Calculated properties

Crystal	Space group	System	Method	Remark	Result
hafnium tin sulfide (HfSnS₄)	Cmmm	-0.8% biaxial strain in the (001) plane	PBE	-	DOS within ~0.2 eV of EF 0.113 states/eV per atom; strain-induced change in total energy 1.116 meV atom⁻¹; ⟨σ∥⟩ (tension positive) -0.902 GPa
Hf3VCN3	I4mm	-	r2SCAN	doubtful	DOS within ~0.2 eV of EF 0.447 states/eV per atom
Si₂GeSn	P3m1	+1.5% uniaxial strain along [0001], other dimensions held	r2SCAN	-	DOS within ~0.2 eV of EF 0.071 states/eV per atom; strain-induced change in total energy 2.622 meV atom⁻¹; uniaxial stress σ (positive in tension) 2.380 GPa
indium aluminum carbide (InAl₃C₃)	P-6m2	-0.5% uniaxial strain along [0001]	r2SCAN	-	DOS within ~0.2 eV of EF 0.201 states/eV per atom
Ti2TaPd3Si3	Amm2	+4.5% shear strain between [010] and [100]	r2SCAN	-	DOS within ~0.2 eV of EF 0.447 states/eV per atom; strain-induced change in total energy 11.69 meV atom⁻¹; tangential stress 5.583 GPa
4H-silver	P6₃/mmc	-0.75% uniaxial strain along [1-100]	PBEsol	-	DOS within ~0.2 eV of EF 0.273 states/eV per atom; average Fermi velocity 13.54 10⁵ m/s; strain-induced change in total energy 0.371 meV atom⁻¹; uniaxial stress σ (positive in tension) -0.854 GPa
ScGeGaTe₄	-	ultrathin sheet	PBEsol	-	DOS within ~0.2 eV of EF 0.377 states/eV per atom
TaNbN	Cm	+1.5% biaxial strain in the (001) plane	LAK	-	DOS within ~0.2 eV of EF 0.321 states/eV per atom
manganese niobium phosphide (MnNbP₂)	P-3m1	at 1.5 GPa	rSCAN	-	DOS within ~0.2 eV of EF 0.538 states/eV per atom; average Fermi velocity 3.700 10⁵ m/s; spin polarization ratio near the Fermi energy -29.04 %; highest spin magnetic moment among all atomic sites 2.642 μB
Ag₃Cu₃Sn₂ intermetallic	Pm	+2% biaxial strain in the (100) plane	PBEsol	-	DOS within ~0.2 eV of EF 0.270 states/eV per atom; strain-induced change in total energy 5.042 meV atom⁻¹; ⟨σ∥⟩ (tension positive) 2.388 GPa
tantalum germanide (TaGe)	F-43m	-	PBEsol+SOC	-	DOS within ~0.2 eV of EF 0.858 states/eV per atom; average Fermi velocity 3.549 10⁵ m/s
molybdenum titanium selenide (Mo₂TiSe₆)	P-3m1	-	rev-vdW-DF2	-	DOS within ~0.2 eV of EF 0.425 states/eV per atom
tantalum aluminum carbide (Ta₅Al₂C₃)	R-3m	-	PBE	-	DOS within ~0.2 eV of EF 0.197 states/eV per atom
Al₃N₂P	P3m1	on the lattice of Ga3N2P	PBEsol	-	DOS within ~0.2 eV of EF 0.106 states/eV per atom; Drude plasma frequency for light polarized in the basal plane 2.266 eV; bulk resistivity × MFP, directional mean 54.00 10⁻¹⁶ Ω m²; (ρλ)_ab 45.29 10⁻¹⁶ Ω m²
iridium nickel silicide (IrNiSi₂)	Pmm2	-	r2SCAN	-	DOS within ~0.2 eV of EF 0.277 states/eV per atom; average Fermi velocity 5.569 10⁵ m/s
WAg intermetallic	R-3m	-	PBEsol	-	DOS within ~0.2 eV of EF 0.651 states/eV per atom; average Fermi velocity 5.857 10⁵ m/s; energy relative to the Cmmm phase -58.99 meV atom⁻¹